{"formula": "Sn7Ge2Si7", "sg": "P2", "xc": "DFT (PBEsol)", "density of states within about 0.4 eV of the Fermi energy [states/eV per atom]": 0.071}
{"formula": "ordered RbSbS0.5Se1.5", "sg": "P1, no. 1", "case": "Cl-on-Se substitution (Cl_Se) (site 2 of 3), substituted fraction x = 1/12", "xc": "r²SCAN+D3(BJ)", "total spin magnetic moment of the cell [μB]": 1, "largest local magnetic moment (spin contribution) [μB]": 0.300}
{"formula": "TaWMo3S10", "sg": "Cm, no. 8", "case": "ultrathin sheet, 1L nanosheet", "xc": "HSE12s", "work function [eV]": 6.10}
{"formula": "PdCo2Ge2", "sg": "P4/mbm, no. 127", "xc": "HSE06 hybrid DFT", "computed band gap [eV]": 0.00}
{"formula": "ZrNb3C3(11-20) slab", "sg": "R3m, no. 160", "case": "film thickness 6.3 Å", "xc": "HSE06 hybrid DFT", "computed band gap [eV]": 0.00}
{"formula": "Ir4Co8NiPt", "sg": "C2, no. 5", "xc": "r2SCAN meta-GGA", "mean atomic volume [A^3/atom]": 12.5}
{"formula": "rocksalt CdSe", "case": "Zn-on-Cd substitution (Zn_Cd), substituted fraction x = 1/16", "xc": "HSE06 hybrid DFT", "energy of substitution [eV]": 0.14}
{"formula": "Sc3Zr", "case": "(0001)-oriented film, t ≈ 8 Å, outermost Sc atoms replaced with Hf", "xc": "HSE06 hybrid DFT", "density of states within about 0.2 eV of the Fermi energy [states/eV per atom]": 1.535}
{"formula": "LaTe2S", "sg": "Cmcm", "case": "sheet, 1 layer", "xc": "rVV10", "density of states within about 0.2 eV of the Fermi energy [states/eV per atom]": 0.185}
{"formula": "ordered InP0.25As0.75(010) slab", "sg": "Cm, no. 8", "case": "film thickness 8.5 Å", "xc": "DFT (PBEsol)", "surface energy per unit area [J/m²]": 0.56}
{"formula": "wolframite-type ZnWO4", "xc": "HSE06 hybrid DFT", "computed band gap [eV]": 4.46}
{"formula": "YHfNi2Al4", "sg": "Amm2, no. 38", "case": "neutral Y monovacancy (V_Y), pure-element reservoirs, 32-atom supercell", "xc": "GAM", "remark": "doubtful: it includes the strain energy of another functional's geometry", "formation energy E_f [eV]": 5.07}
{"formula": "V3Ru2(110) slab", "sg": "P4/mmm, no. 123", "case": "film thickness 6.3 Å", "xc": "HSE06 hybrid DFT", "computed band gap [eV]": 0.00}
{"formula": "YPt2Si(100) slab", "sg": "Pnma, no. 62", "case": "film thickness 10.9 Å", "xc": "DFT (PBEsol)", "density of states within about 0.2 eV of the Fermi energy [states/eV per atom]": 0.604}
{"formula": "Rb3MnH5", "sg": "I4/mcm, no. 140", "xc": "AM05", "remark": "not the ground state", "computed largest energy gap near the Fermi level [eV]": 1.619, "computed energy separation between the highest filled and lowest empty states [eV]": 1.619}
{"formula": "GdRuO4(001) slab", "sg": "P2_1/c, no. 14", "case": "film thickness 7.2 Å", "xc": "DFT (PBEsol)", "remark": "not the ground state; doubtful", "mean nearest-neighbor separation [Å]": 1.945, "height difference between the highest and lowest nuclei in the film [Å]": 6.482, "minimum distance between any two atoms [Å]": 1.814}